Computed values

## iron nickel aluminum silicide (Fe3Ni3Al2Si12) in Imm2
r2SCAN results
density: 4.78 g/cm³
energy above competing phases: 133 meV/atom
cohesive energy: 4.77 eV/atom
states at Fermi level: 0.30 per eV per atom

## Ca-Pd-Zn compound Ca2Pd3Zn14 in R-3m
r2SCAN results
density: 7.17 g/cm³
energy above competing phases: -6 meV/atom
cohesive energy: 2.33 eV/atom
states at Fermi level: 0.34 per eV per atom

## Tl4OF2 in I-42d
r2SCAN+rVV10 results
density: 8.86 g/cm³
energy above competing phases: 81 meV/atom
cohesive energy: 3.29 eV/atom

## Na3O(NO2) in Amm2
HSE06 results
calculated band gap: 2.4 eV

## ordered Hg0.25Zn0.75S in I-42m
r2SCAN results
volume: 21 Å³ per atom

## rubidium lead titanium oxide (Rb4Pb2Ti3O7) in P-1
r2SCAN results
density: 4.44 g/cm³
energy above competing phases: 40 meV/atom
cohesive energy: 4.98 eV/atom

## Ba-Ir-In compound BaIrIn4 in Cmcm
r2SCAN results
density: 8.46 g/cm³
energy above competing phases: 29 meV/atom
cohesive energy: 3.58 eV/atom
states at Fermi level: 0.46 per eV per atom

## barium iron oxide (Ba3FeO5) in Cm
r2SCAN+U results
volume: 18 Å³ per atom

## ordered W0.5Mo0.5O3 in Pc, no spin
r2SCAN results
formation energy: -2.2 eV per atom

## manganese iron oxide (MnFeO3) in C2/m
r2SCAN+U results
net magnetic moment: 0.0 μB per atom

## lithium palladium gallium oxide (LiPd2GaO6) in C2/c
r2SCAN results
volume: 11 Å³ per atom

## dysprosium iridium antimonide (DyIr2Sb) in P63/mmc
PBE results
remark: 4f moments left out
net magnetic moment: 0.0 μB per atom